Task: estimate the HISS result for an O vacancy in amorphous InGaZnO4 (cooled at 3 K/ps) (168-atom sample no. 2, Fermi level at the conduction band minimum, against ½O2) (remark: a learned potential made the glass; not checked against measurements; corrected for the glass's own relaxation).
Answer: sum of the lowest formation energy and the long-range migration barrier, charge +2 5.03 eV

Task: estimate the HSE06-D3(BJ)//r²SCAN+rVV10 result for the reaction Si(nPr)(OMe)3 → Si(nPr)(OMe)2* + OMe* (Si(nPr)(OMe)3 = trimethoxy(propyl)silane) on amorphous TiO<sub>2</sub> surface with an OH density of 4.1 nm⁻² (1.46 nm² of surface per supercell) (remark: r2SCAN+rVV10 missed its lab check on barriers; one patch of a glass that a learned potential made).
Answer: activation energy E<sub>a</sub> referenced to the adsorbed state 0.34 eV and TS energy relative to separated reactants -1.15 eV

Q: What does PBE0-D3(BJ)//ωB97X-D3(BJ) give for the loss of SiH<sub>3</sub> from In(SiH<sub>3</sub>)<sub>2</sub> to give In(SiH<sub>3</sub>) in the gas phase (remark: not checked against measurements)?
A: The bond dissociation energy (BDE) at 0 K is 1.30 eV.

Q: What does PBEsol on r²SCAN geometries give for Re_Ir at the (111) intrinsic stacking fault in Ir [Fm-3m] (remark: not checked against measurements)?
A: The ΔE<sub>seg</sub> (site adjacent to the fault plane, nearest position, negative = segregation favored) is -0.183 eV.

Q: What does RPBE ΔSCF on r²SCAN+rVV10 geometries give for a surface Mo atom (bonded to 10 Mo, and to O of the adsorbate; level with the adsorbate-free surface's top heavy atom; one of 2 alike) beside reacted MeOH (split into CH3O (on Mo) and H (on Mo)) on pristine Mo(110) (coverage 0.89 × 10¹⁴ cm⁻²) (remark: other products may be lower)?
A: The binding energy E<sub>b</sub> of the molybdenum 3d5/2 level with respect to the Fermi energy after calibration to one experimental line is 227.80 eV and the Mo 3d5/2 binding energy shift relative to the substrate peak is -0.10 eV.

Task: estimate the transition-state theory on r²SCAN+rVV10 result for the reaction SiH4(g) → SiH3* + H* (dissociative adsorption) at neighbouring atoms of two dimers in one row (bare Si and bare Si) on 2×1 reconstruction of the clean Si(001) surface (slab model with a 2.36 nm² lateral cell) (remark: this method missed its lab check on barriers; a state with two lone dangling bonds may have a lower, spin-polarized form).
Answer: log₁₀ of the rate of crossing the barrier from the gas, per free site, in s⁻¹, at p = 1 Torr and T = 400 °C 2.8, log₁₀ of the rate of crossing the barrier from the gas, per free site, in s⁻¹, at p = 1 Torr and T = 600 °C 2.9, log₁₀ of the rate of crossing the barrier from the gas, per free site, in s⁻¹, at p = 1 Torr and T = 800 °C 3.0, log₁₀ of the rate of crossing the barrier from the gas, per free site, in s⁻¹, at p = 1 Torr and T = 1000 °C 3.1, base-10 logarithm of the rate constant (s⁻¹) at 400 °C, with the adsorbed state as the initial state 9.6 and base-10 logarithm of the rate constant (s⁻¹) at 600 °C, with the adsorbed state as the initial state 10.2

Q: What does ωB97M-V//ωB97X-D3(BJ) give for the gas-phase dissociation RuH(PF3) → Ru(PF3) + H (remark: not checked against measurements)?
A: The bond dissociation energy (BDE) at 0 K is 2.81 eV.

Task: estimate the r²SCAN+rVV10 result for the reaction C4H10N* → C4H9N + H* at a full inhibitor layer of butylamine (bound by BuNH2 → C4H10N* + ½ H2; 6.1 per nm²) on bare W(110) (1.48 nm² cell) (remark: this method missed its lab check on layers' densities and losses).
Answer: energy barrier 0.97 eV, reaction energy with products adsorbed 0.34 eV, overall reaction energy to the desorbed, non-interacting products 1.78 eV and ΔE<sub>des</sub> (gaseous product) 1.45 eV

Task: estimate the transition-state theory on r²SCAN+rVV10 result for the reaction O-H* + Ru(chd)(CO)3 → O-Ru(CO)3(chd·H)* (Ru(chd)(CO)3 = tricarbonyl(1,3-cyclohexadiene)ruthenium) at a full inhibitor layer of (dimethylamino)trimethylsilane (bound by SiMe3(NMe2) + H* → SiC3H9* + C2H7N; 2.8 per nm²), less one molecule per cell, on amorphous SiO<sub>2</sub> surface with an OH density of 4.1 nm⁻² (1.45 nm² periodic slab, gas held at 10 Pa) (remark: not checked against measurements; one patch of a glass that a learned potential made; the slab has a lower form; with estimated vibrations).
Answer: log10(A / s⁻¹) for the reaction from the adsorbed state at 250 °C 12.5 and log10[k(250 °C)/s⁻¹] for the adsorbed precursor state reacting -4.7

Task: estimate the LDA result for wurtzite AlN doped with 4.17% B on the cation sites ((0001) film, -1% biaxial strain, one Al<sub>46</sub>B<sub>2</sub>N<sub>48</sub> SQS, single-domain) (remark: the same calculation in r2SCAN+rVV10 missed its lab check).
Answer: effective piezoelectric coefficient d<sub>33</sub>,f of a clamped film along the film normal 3.48 pm/V

Q: What does PBE0-D3(BJ)//ωB97X-D3(BJ) give for the reaction B(SiH<sub>3</sub>)Cl<sub>2</sub>(g) + e⁻ → B(SiH<sub>3</sub>)Cl(g) + Cl⁻(g) (remark: not checked against measurements)?
A: The thermodynamic energy threshold E<sub>thr</sub> at 0 K is 1.49 eV.

Q: What does transition-state theory on HSE06-D3(BJ)//r²SCAN+rVV10 give for MoCl5 adsorbed on a full inhibitor layer of methanesulfonic acid (bound by MeSO3H + NH2* → CH3SO3* + NH3; 3.4 per nm²) on a-Si<sub>3</sub>N<sub>4</sub> with 4.3 NH<sub>2</sub>/nm² and 4.3 NH/nm² (1.16 nm² of surface per supercell) (remark: not checked against measurements; one patch of a glass that a learned potential made; the slab has a lower form; with estimated vibrations)?
A: The base-10 logarithm of the rate constant for desorption of the intact molecule in s⁻¹ at 250 °C is 11.0 and the base-10 logarithm of the rate constant for desorption of the intact molecule in s⁻¹ at 400 °C is 12.8.